Simulation summary

| Formula | System | Method | Remark | Highest harmonic vibrational frequency of the defect atoms (host fixed) [1/cm] | Bader charge averaged over those O atoms [e] |
|---|---|---|---|---|---|
| one added water molecule (whole or as two hydroxyls) in amorphous InGaZnO4 (cooled at 270 K/ps) | charge 0, as two hydroxyls, with O bonded to Ga at 1.97 Å, In at 2.31 Å, In at 2.33 Å, and O bonded to Ga at 1.94 Å, In at 2.22 Å | r²SCAN | a learned potential made the glass | 3640 | -1.30 |